[BiCl(H2O)7]²⁺ complex in water, dodecahedral ligand environment, total spin 0 | B3LYP-D4/C-PCM with no outer waters | max. harmonic vib. freq. 3830 cm⁻¹
[Ti(OH)4(H2O)2] in water, distorted octahedral structure, 2S + 1 = 1 | B3LYP-D4/C-PCM with no outer waters | max. harmonic vib. freq. 3840 cm⁻¹
[WO3(H2SiO4)]²⁻ in aqueous solution, distorted trigonal bipyramidal, singlet, ligand bound by 2 O, protonated at O ×2; ligand, in any protonation state: silicate | B3LYP-D4/C-PCM with no outer waters | max. harmonic vib. freq. 3814 cm⁻¹
aqueous species Co(SO4)(OH)(H2O)4⁻, octahedral, quartet, ligand bound by 1 sulfuryl O; ligand, in any protonation state: sulfate | B3LYP-D4/C-PCM with no outer waters | max. harmonic vib. freq. 3834 cm⁻¹
[Co(HO2)(O2)(H2O)4] in water, octahedral, quintet, ligand bound by 2 O, protonated at O; ligand, in any protonation state: peroxide | B3LYP-D4/C-PCM with no outer waters (remark: a ligand is largely a radical, so the oxidation state is only formal) | max. harmonic vib. freq. 3832 cm⁻¹
aqueous species CrO3F⁻, tetrahedral, S = 0 | B3LYP-D4/C-PCM with no outer waters | max. harmonic vib. freq. 991 cm⁻¹
[Ru(HO2)(OH)(H2O)4]²⁺ complex in water, octahedral, triplet, ligand bound by 1 O, protonated at O; ligand, in any protonation state: peroxide | B3LYP-D4/C-PCM with no outer waters | max. harmonic vib. freq. 3784 cm⁻¹
[CoCl2(OH)(H2O)3] in water, octahedral coordination, spin singlet | B3LYP-D4/C-PCM with no outer waters (remark: a closed shell was kept, though an open one is lower) | max. harmonic vib. freq. 3796 cm⁻¹
[In(SO4)(OH)(H2O)4] in water, octahedral, singlet, ligand bound by 1 sulfuryl O; ligand, in any protonation state: sulfate | B3LYP-D4/C-PCM with no outer waters | max. harmonic vib. freq. 3808 cm⁻¹
[La(HO2)(H2O)7]²⁺ complex in water, distorted capped square antiprismatic, singlet, ligand bound by 1 O and 1 OH, protonated at coordinated O; ligand, in any protonation state: peroxide | B3LYP-D4/C-PCM with no outer waters | max. harmonic vib. freq. 3843 cm⁻¹
aqueous [Fe(OH)2(H2O)4]⁺ ion, distorted octahedral, sextet | B3LYP-D4/C-PCM with no outer waters | max. harmonic vib. freq. 3826 cm⁻¹
aqueous [YF4(H2O)3]⁻, distorted capped trigonal prismatic, singlet | B3LYP-D4/C-PCM with no outer waters | max. harmonic vib. freq. 3842 cm⁻¹